transition-state theory on optB88-vdW//r2SCAN+rVV10 (no better than guessing on published processes) run on Ru(0001) versus a-HfO2, both bare, initial uptake of tricarbonyl(trimethylenemethane)ruthenium with no inhibitor, precursor partial pressure 10 Pa (remark: r2SCAN+rVV10 missed its lab check on sticking probabilities; first steps on ideal surfaces, not a film's selectivity; one patch of a glass that a learned potential made; the limits are for a further step that takes 1 s or no time; this approach missed its lab check on selectivity; uptake on Ru(0001) may be too high) finished: lower limit of log10 of the uptake rate on Ru(0001) over that on bare HfO2 (150 °C) = 0.0, lower limit of log10 of the uptake rate on Ru(0001) over that on bare HfO2 (250 °C) = 0.0, lower limit of log10 of the uptake rate on Ru(0001) over that on bare HfO2 (350 °C) = 0.3, upper limit of log10 of the uptake rate on Ru(0001) over that on bare HfO2 (150 °C) = 5.8, upper limit of log10 of the uptake rate on Ru(0001) over that on bare HfO2 (250 °C) = 6.9, upper limit of log10 of the uptake rate on Ru(0001) over that on bare HfO2 (350 °C) = 6.6